Calculated properties

| Compound | Theory | Remark | Trans-sheet penetration energy barrier measured from the deepest adsorption or binding site [eV] |
|---|---|---|---|
| one Ta atom on free-standing monolayer h-BN with a single B vacancy whose 3 rim atoms are replaced by O | RPBE on r²SCAN+rVV10 geometries | not checked against measurements; assumes that the spin changes freely | 2.04 |
| single Re adatom on a free-standing pristine 1H-MoS2 monolayer | RPBE on r²SCAN+rVV10 geometries | not checked against measurements; the top is a crossing of two electronic states; assumes that the spin changes freely; a lower state that displaces an atom of the sheet isn't counted | 2.71 |
| one Ir atom on free-standing monolayer 1H-MoS2 with two neighbouring empty S columns | rev-vdW-DF2 on r²SCAN+rVV10 geometries | not checked against measurements; assumes that the spin changes freely; leaving the opening costs more | 0.70 |